First-principles data

formula & case & theory & remark & charge state stable throughout the band gap of amorphous In$_3$GaZn$_2$O$_8$ [e] \\
\hline
regular O atom (as a self-trapping site) near the interface of amorphous HfO2 on amorphous In3GaZn2O8 & z = 5.3 Å into a-HfO$_2$ (z = 0 at interface 2), bonding neighbors: 2 Hf & r²SCAN & one site in one model; shallow levels aren't counted & 0.00 \\
O vacancy near the amorphous Al$_2$O$_3$/amorphous In$_3$GaZn$_2$O$_8$ interface & 0.4 Å deep in a-Al$_2$O$_3$, measured from interface 1 & HSE & one site in one model; shallow levels aren't counted; a lower structure may be missing & 2 \\